Simulation summary

OBO* → BO* + O* on Mo(321)
functional: optB88-vdW//rev-vdW-DF2
remark: not checked against measurements
reaction energy (each species adsorbed separately): -0.11 eV

the reaction Ru(C6H6)(tmm)* → Ru(tmm)* + C6H6* on Ru(0001), tmm: trimethylenemethane
functional: rev-vdW-DF2
remark: this method puts whole depositions too far uphill
reaction energy (each species adsorbed separately): -2.85 eV